Calculated properties

Calculations on the (001) facet of inverse spinel Ga2CuO4 (Imma, orthorhombic) with DFT (r2SCAN) (remark: may be polar) yield a surface energy of 1.52 J/m2.
Calculations on the (111) facet of Ce2La2O7 (Fd-3m, cubic) with r2SCAN+rVV10 (remark: may be polar) yield a surface energy of 1.27 J/m2.
With DFT (r2SCAN), we obtain for the (310) facet of tetragonal TiCaO3 a surface energy of 1.27 J/m2.
With r2SCAN+rVV10, we obtain for the (101) surface of RaCO3 (Pnma) a surface energy of 0.51 J/m2.
Calculations on the (120) facet of BSBr (Pca21, orthorhombic) with r2SCAN+rVV10 yield a surface energy of 0.23 J/m2.
With DFT (r2SCAN), we obtain for the (001) facet of Ir2CaSiAs (P4/nmm, tetragonal) a surface energy of 1.05 J/m2.
Calculations on the (001) facet of CuBi2O4 (P4/ncc, tetragonal) with r2SCAN+U+rVV10 yield a surface energy of 0.65 J/m2.
With r2SCAN+rVV10, we obtain for the (211) facet of BaGeP2 (I-42d, tetragonal) (remark: may be polar) a surface energy of 0.80 J/m2.
Calculations on the (20-23) facet of BeCu3Mg2 (P63/mmc, hexagonal) with DFT-PBEsol yield a surface energy of 1.62 J/m2.
With DFT (r2SCAN), we obtain for the (100) facet of NbGe (P213, cubic) a surface energy of 1.78 J/m2.
Calculations on the (10-1) facet of Hf2MgCaN4 (P2/c, monoclinic) with DFT (r2SCAN) yield a surface energy of 1.26 J/m2.
With DFT (r2SCAN), we obtain for the (10-14) facet of alpha-AlLiO2 (R-3m, rhombohedral) a surface energy of 1.12 J/m2.
Calculations on the (001) facet of Al2GaTi (I4/mmm, tetragonal) with DFT (r2SCAN) yield a surface energy of 1.76 J/m2.
Calculations on the (100) surface of La8PdTa6MoO32 (P1) with DFT (r2SCAN) yield a surface energy of 1.04 J/m2.
Calculations on the (105) facet of Ir2Hf2Y (I4/mmm, tetragonal) with DFT (r2SCAN) yield a surface energy of 1.74 J/m2.
Calculations on the (152) facet of Zr3Sc7Cs3S15 (Cm, monoclinic) with DFT (r2SCAN) (remark: may be polar) yield a surface energy of 0.50 J/m2.
With DFT (r2SCAN), we obtain for the (112) surface of Sc2Hf2ZrN5 (I4/mmm) a surface energy of 1.89 J/m2.
Calculations on the (331) facet of GaPtSi (F-43m, cubic) with DFT (r2SCAN) yield a surface energy of 1.16 J/m2.
Calculations on the (310) facet of Th2La2Ge3 (I213, cubic) with DFT (r2SCAN) yield a surface energy of 1.10 J/m2.
Calculations on the (112) surface of Ba4Sb2Te (I-42d) with r2SCAN+rVV10 yield a surface energy of 0.62 J/m2.
With r2SCAN+rVV10, we obtain for the (110) facet of Cd4Rb3CsCl12 (Im-3, cubic) a surface energy of 0.35 J/m2.
Calculations on the (131) facet of BeCo2FeSi2 (Cmmm, orthorhombic) with DFT (r2SCAN) yield a surface energy of 2.02 J/m2.
With DFT (r2SCAN), we obtain for the (001) surface of Rh2Ir2Pt4P3 (I41md) a surface energy of 1.58 J/m2.
Calculations on the (010) facet of Ru7Zr4Si2Sb2 (Cmm2, orthorhombic) with DFT-PBEsol yield a surface energy of 1.76 J/m2.